{"formula": "Cu2CdSnO4", "sg": "P-31m", "xc": "DFT (LDA)", "remark": "doubtful: it includes the strain energy of another functional's geometry", "E_f [eV per atom]": -1.15}
{"formula": "MnCoNi2", "sg": "F-43m", "xc": "DFT-PBE", "total magnetic moment per atom [μB/atom]": 1.55}
{"formula": "ZrNbN2", "sg": "Imma", "xc": "DFT-PBEsol", "E_f [eV per atom]": -1.59}
{"formula": "LuOs2Si2", "sg": "I4/mmm", "xc": "PBEsol+SOC", "theoretical energy band gap [eV]": 0.00}
{"formula": "Cs2Al2SO3", "sg": "R-3m", "case": "(0001)-plane biaxial strain: -0.75%", "xc": "DFT (LDA)", "CBM effective mass [m₀]": 0.33}
{"formula": "CuMnRh2F12", "sg": "P-1", "xc": "PET-OMat-S (machine-learned potential)", "remark": "not the ground state", "isotropic shear modulus μ (Hill approximation) [GPa]": 22.37, "Young's modulus E in the Hill approximation [GPa]": 53.40}
{"formula": "CuAu-ordered Ga2AsP", "case": "(001)-plane biaxial strain: -1.5%", "xc": "PW91", "V/N [Å3/atom]": 21.8}
{"formula": "W3Mn3B4", "sg": "Amm2", "xc": "DFT-PBEsol", "lattice constant a [Å]": 3.142, "lattice parameter b [Å]": 8.032, "c-axis lattice parameter [Å]": 7.915, "ρ [g/cm3]": 12.63, "mean nearest-neighbour distance [Å]": 2.090, "shortest W–neighbor distance in the first coordination shell [Å]": 2.299}